DFT results

Cs₂In₂Bi₂S (I4/mmm, No. 139) was studied in PET-MAD-S 1.6 (machine-learned potential) (remark: without LO-TO splitting), where its highest zone-center phonon equals 213 cm-1.
Within GFN1-xTB (tight binding), WPt₇ (I4/mmm, No. 139) (remark: without LO-TO splitting) is found to have a highest zone-center phonon of 151 cm-1.
Within PET-OMat-S (machine-learned potential), Ba2RhPdSn4 (Amm2) (remark: without LO-TO splitting) is found to have a highest zone-center phonon of 163 cm-1.
Within PET-OMat-S (machine-learned potential), MnPd₁₀ (C2/m, No. 12) (remark: without LO-TO splitting) is found to have a highest zone-center phonon of 197 cm-1.
Within MACE-MPA-0 (machine-learned potential), MnFe₃Si₄ (R3, No. 146) (remark: without LO-TO splitting) is found to have a highest zone-center phonon of 397 cm-1.
Ir₃Cu₂ (R3̄m, No. 166) was studied in PET-OMat-S (machine-learned potential) (remark: without LO-TO splitting), where its highest zone-center phonon equals 238 cm-1.
Ru₃Ge (Pm3̄m, No. 221) was studied in PBEsol (remark: without LO-TO splitting), where its highest zone-center phonon equals 213 cm-1.
LaCeCu₂Si₂ (P3̄m1, No. 164) was studied in SevenNet-0 (machine-learned potential) (remark: without LO-TO splitting), where its highest zone-center phonon equals 278 cm-1.
Within SevenNet-0 (machine-learned potential), LiAgF₂ (Pmma, No. 51) (remark: doubtful: it relaxed to a cell whose proportions differ from the given one's by over 8%; without LO-TO splitting) is found to have a highest zone-center phonon of 363 cm-1.
C3H20N4S10 (Fmm2) (at 1.5 GPa) was studied in r2SCAN+D3(BJ) (remark: without LO-TO splitting), where its highest zone-center phonon equals 3202 cm-1.
Within r2SCAN+D3(BJ), C₈H₆N₂S₆ (P2₁/c, No. 14) (P = 1 GPa) (remark: without LO-TO splitting) is found to have a highest zone-center phonon of 3174 cm-1.
C₂N₄O₄S₃ (C2/c, No. 15) was studied in r2SCAN+D3(BJ) (remark: without LO-TO splitting), where its highest zone-center phonon equals 1564 cm-1.
Within CHGNet 0.3.0 (machine-learned potential), Ca3Cr2O7 (I4/mmm) (remark: not the ground state; without LO-TO splitting) is found to have a highest zone-center phonon of 518 cm-1.
Ti₃Ir₄ (I4/mmm, No. 139) was studied in PET-OMat-S (machine-learned potential) (remark: without LO-TO splitting), where its highest zone-center phonon equals 282 cm-1.
Ag₁₂In₃Sn (Im3̄m, No. 229) was studied in PET-OMAD-S (machine-learned potential) (remark: without LO-TO splitting), where its highest zone-center phonon equals 158 cm-1.
Within HSE06, a sheet of MgCl2 (-0.5% biaxial strain in its plane) (remark: without LO-TO splitting) is found to have a highest zone-center phonon of 402 cm-1.
K4Co7O16 (P21) was studied in PET-OMat-S (machine-learned potential) (remark: without LO-TO splitting), where its highest zone-center phonon equals 619 cm-1.
K₂TiPoO₆ (Fm3̄m, No. 225) was studied in PBEsol (remark: without LO-TO splitting), where its highest zone-center phonon equals 753 cm-1.
Rh₇Zn (Fm3̄m, No. 225) was studied in PBEsol (remark: without LO-TO splitting), where its highest zone-center phonon equals 264 cm-1.
Zr6NiSe2 (P-62m) was studied in SevenNet-l3i5 (machine-learned potential) (remark: without LO-TO splitting), where its highest zone-center phonon equals 234 cm-1.
Within EAM (force field), Ti₂Ni₂Au (P4/mbm, No. 127) (remark: without LO-TO splitting) is found to have a highest zone-center phonon of 326 cm-1.
Within MACE-MPA-0 (machine-learned potential), SmMnGe (P4/nmm, No. 129) (remark: without LO-TO splitting) is found to have a highest zone-center phonon of 187 cm-1.
Within HSE06, CoPtCu6 (P-6m2) (remark: without LO-TO splitting) is found to have a highest zone-center phonon of 232 cm-1.
Pt₃Co₂ (Cmmm, No. 65) was studied in PBEsol (remark: without LO-TO splitting), where its highest zone-center phonon equals 298 cm-1.
BiGaO₃ (R3̄c, No. 167) was studied in PBEsol (remark: without LO-TO splitting), where its highest zone-center phonon equals 681 cm-1.
GdPt₃Ge (P4mm, No. 99) was studied in r2SCAN (remark: without LO-TO splitting), where its highest zone-center phonon equals 298 cm-1.
SrSb₄ (P2₁/c, No. 14) was studied in PET-MAD-S 1.6 (machine-learned potential) (remark: without LO-TO splitting), where its highest zone-center phonon equals 184 cm-1.
WAsS5 (C2/c) was studied in MACE-MPA-0 (machine-learned potential) (remark: without LO-TO splitting), where its highest zone-center phonon equals 353 cm-1.
Rh₅Al₃ (Cmmm, No. 65) was studied in PET-MAD-S 1.6 (machine-learned potential) (remark: without LO-TO splitting), where its highest zone-center phonon equals 385 cm-1.
Ba₂Ag₂Pd₂Sb₃ (I4̄m2, No. 119) was studied in PBEsol (remark: without LO-TO splitting), where its highest zone-center phonon equals 199 cm-1.
Within PET-MAD-S 1.6 (machine-learned potential), In₂Al₄PSb₅ (P3m1, No. 156) (remark: without LO-TO splitting) is found to have a highest zone-center phonon of 355 cm-1.
Zr₃Pd₄Sb₄ (I4̄2m, No. 121) was studied in PET-MAD-S 1.6 (machine-learned potential) (remark: without LO-TO splitting), where its highest zone-center phonon equals 209 cm-1.